Computed values

1. Au2GeS3 (Cmc21): HSE06 hybrid DFT calculated band gap E_g 2.04 eV
2. CaMgHfZrN4 (P2/m, monoclinic): HSE06 hybrid DFT calculated band gap E_g 1.73 eV
3. RuAl7 (Pmmm, orthorhombic): HSE12s calculated band gap E_g 0.00 eV
4. VW (Fd-3m, cubic), +0.75% isotropic strain within the (111) plane: DFT (PBEsol) calculated band gap E_g 0.00 eV
5. IrCuPt4 (I422, tetragonal), using the IrCuAl4 cell parameters: HSE06 hybrid DFT calculated band gap E_g 0.00 eV
6. Ag2HgGeTe4 (I-4, tetragonal): HSE06 hybrid DFT calculated band gap E_g 0.57 eV
7. Ag5Sn (C2, monoclinic), -3% isotropic strain within the (100) plane: DFT (PBEsol) calculated band gap E_g 0.00 eV
8. Na2LaYTe4 (P2/m, monoclinic): mBJ calculated band gap E_g 1.94 eV